DFT results

tetragonal Pt4Mg3Al (No. 139); r2SCAN; density of states within about 0.2 eV of the Fermi energy: 0.200 states/eV per atom; Hill-averaged shear modulus GH: 78.16 GPa; Young's modulus (Voigt–Reuss–Hill average): 200.3 GPa; elastic modulus C11: 243.8 GPa; elastic modulus C12: 115.5 GPa; elastic modulus C13: 113.1 GPa
orthorhombic Hg5SnSe4Te2 (No. 25); BLYP (remark: doubtful: it includes the strain energy of another functional's geometry); E_f: -0.05 eV per atom
rhombohedral Ni5Cu3 (No. 166); EAM (force field); Hill-averaged shear modulus GH: 79.01 GPa; Young's modulus (Voigt–Reuss–Hill average): 203.6 GPa; elastic modulus C11: 289.9 GPa; elastic modulus C12: 107.7 GPa; elastic modulus C13: 84.89 GPa; elastic modulus C33: 307.8 GPa
orthorhombic SnSi5 (No. 21); MACE-MPA-0 (machine-learned potential); ΘD (elastic): 406.0 K